Simulation summary

Q: What does HSEsol give for a (010)-oriented CsRbSbTl surface (Imm2, No. 44) (12.4 Å film)?
A: The ionisation energy is 2.03 eV.

Task: estimate the r²SCAN result for Cu2GeTe3 (Cm).
Answer: density of states within about 0.4 eV of the Fermi energy 0.198 states/eV per atom

Q: What does LDA give for a (010)-oriented Al2GaHf3NiPd2 surface (Amm2, No. 38) (18.2 Å film) (remark: doubtful: it includes the strain energy of another functional's geometry)?
A: The surface energy σ is 2.32 J m-2.

Task: estimate the r²SCAN result for a neutral In vacancy in zinc-blende InAs (F-43m) (32-atom cell, In-rich).
Answer: formation energy 3.98 eV

Q: What does BEEF-vdW give for neutral antisite gallium on the tantalum sublattice (3-fold site) in B2GaTa5 (Fmmm, No. 69) (32-atom cell)?
A: The density of states within about 0.4 eV of the Fermi energy is 0.488 states/eV per atom.

Q: What does LDA give for a nanosheet of BiGaSnTe (R3m, No. 160) (1 layer)?
A: The cleavage energy E_cl is 0.29 J m-2.

Task: estimate the r²SCAN result for a (101)-oriented Ir2PdTi3 surface (P4/mmm, No. 123) (11.1 Å film).
Answer: avg. NN distance r_NN 2.590 angstrom, z_max − z_min of the slab's atomic positions 9.887 angstrom and shortest interatomic distance d_min 2.489 angstrom

Q: What does HSE06 give for aluminum on the zinc site (site 1 of 2) in CrZn6 (I4/mmm, No. 139) (1 in 24) (remark: doubtful: it includes the strain energy of another functional's geometry)?
A: The substitution energy E_sub is -0.01 eV.